Calculated properties

[r2SCAN+rVV10 with PBEsol's Born charges and ε∞] rutile TiO₂ supercell (8 formula units) with 1 Al substituting for Ti and 1 F for O, lowest-energy arrangement considered, 0% biaxial epitaxial strain, (001) film, space group Cm, ideal rutile axes ordered a ≤ b, single-domain state at 0 K with strain held fixed (remark: this method missed its lab check; undoped rutile TiO2 comes out much too soft): through-thickness large-signal dielectric constant κ for a ±1 MV/cm field swing = 111, out-of-plane ΔP at 1 MV/cm (stiffer polarity) = 9.14 μC/cm2, energy density ∫E dP on charging to 1 MV/cm in the stiffer of the two out-of-plane directions = 4.32 J/cm³
[RPBE//r2SCAN+rVV10] 2×1-reconstructed clean Ge(001), reaction N (adatom) + Ge (top layer) → N (top layer) + Ge (adatom) (an adatom's exchange into the top layer), surface cell area 2.56 nm² (remark: not checked against measurements; its electronic state is in doubt): ΔE to the best-site product found = -0.29 eV
[transition-state theory on HSE06-D3(BJ)//r2SCAN+rVV10] amorphous HfO2 with 6.7 OH per nm², reaction [C6H5S]* + HfCl4 → Cl* + [C6H5S]HfCl3 at a full inhibitor layer of benzenethiol (bound by PhSH + OH* → C6H5S* + H2O; 4.2 per nm²), 1.19 nm² cell, gas at 10 Pa (remark: not checked against measurements; in the adsorbed product the ligand only bridges to the surface; one patch of a glass that a learned potential made; other bonds change too; with estimated vibrations): log10 of the net rate per site in s⁻¹ at 150 °C, ignoring competing reactions = -0.8, log10 of the net rate per site in s⁻¹ at 250 °C, ignoring competing reactions = -0.9, log10 of the net rate per site in s⁻¹ at 350 °C, ignoring competing reactions = -1.0
[r2SCAN ΔSCF on r2SCAN+rVV10 geometries] a-Si₃N₄ with 4.3 NH₂/nm² and 4.3 NH/nm², surface Si atom (bonded to 3 N, and to F of the adsorbate; 1.9 Å below the adsorbate-free surface's top heavy atom) beside reacted XeF2 (split into Xe (with no bond to the surface) and 2 × F (on Si)), areal coverage of 0.86 per square nanometer (remark: its lab check passed, but had no case like this; one small patch, and a learned potential made the glass; the surface is metastable, as it has a lower form; other products may be lower): Si 2p3/2 binding energy (referenced to the vacuum level of the adsorbate-free surface, calibrated to one measured line) = 106.32 eV, Si 2p3/2 binding energy shift relative to the substrate peak = 1.09 eV, ΔBE_initial(Si 2p3/2) vs. substrate peak = 0.82 eV, screening component of the substrate-referenced silicon 2p3/2 binding-energy shift = 0.27 eV